Simulation summary

| compound | case | theory | remark | result |
|---|---|---|---|---|
| 4H polytype of SiC (P6₃mc) with aluminum substituted for 2.08% of its silicon atoms (1.0×10²¹ dopants per cm³) | periodic array of neutral dopants, site beside 4 C (hexagonal), at the undoped r2SCAN lattice, site symmetry 3m | r²SCAN | not checked against measurements; another form is close in energy, and other methods may prefer it | mean nearest-neighbor distance of Al 1.975 Å; shortest nearest-neighbor distance of Al 1.974 Å; longest nearest-neighbor distance of Al 1.978 Å; displacement of Al from the lattice site 0.00 Å; mean nearest-neighbor distance of the replaced atom in the undoped host 1.888 Å; mean linear lattice strain if the cell were freed 0.118 % |
| crystalline InGaZnO$_4$ (R3m) containing 4.9×10²⁰ cm⁻³ of substitutional Al on 4% of the In positions | crystal with Ga and Zn in separate layers, periodic array of neutral dopants, at the undoped r2SCAN lattice, site symmetry 3m | r²SCAN | not checked against measurements | mean nearest-neighbor distance of Al 1.984 Å; shortest nearest-neighbor distance of Al 1.974 Å; longest nearest-neighbor distance of Al 1.995 Å; displacement of Al from the lattice site 0.01 Å; mean nearest-neighbor distance of the replaced atom in the undoped host 2.188 Å |
| bulk InAs (F-43m) in which Al substitutes for 6.25% of the In (N_Al = 1.1×10²¹ cm⁻³) | periodic array of neutral dopants, at the undoped r2SCAN+rVV10 lattice, site symmetry -43m | r²SCAN | not checked against measurements | mean nearest-neighbor distance of Al 2.486 Å; displacement of Al from the lattice site 0.00 Å; mean nearest-neighbor distance of the replaced atom in the undoped host 2.634 Å |
| Al-substituted Si$_3$Ge (P-4m2, 0.694% of Si atoms replaced, dopant density 2.5×10²⁰ cm⁻³) | ordered alloy, periodic array of neutral dopants, site beside 2 Si and 2 Ge, at the undoped r2SCAN lattice, site symmetry mm2 | r²SCAN | not checked against measurements; another form is close in energy, and other methods may prefer it | mean nearest-neighbor distance of Al 2.428 Å; shortest nearest-neighbor distance of Al 2.421 Å; longest nearest-neighbor distance of Al 2.436 Å; displacement of Al from the lattice site 0.01 Å; mean nearest-neighbor distance of the replaced atom in the undoped host 2.379 Å; mean linear lattice strain if the cell were freed 0.041 % |